DFT results

formula & symmetry & functional & remark & heat of formation [eV atom⁻¹] \\
\hline
AgH2AlCO5 & Imma & PBEsol+D3(BJ) & doubtful: it includes the strain energy of another functional's geometry & -1.55 \\
monoclinic Ca2O6PtTi & C2/m & PBE & doubtful: it includes the strain energy of another functional's geometry & -2.30 \\